* ATO-type SiO2 at 335 K and 8 bar, Xe alone: VASP (PBE-D3) barrier for diffusion through the framework 0.660 RT, log10 of the Henry coefficient in mmol g⁻¹ bar⁻¹ 1.51
* cancrinite-type AlAsO₄ at 8 bar and 395 K, 100% SF₆: VASP (PBE-D3) barrier for diffusion through the framework 1.22 RT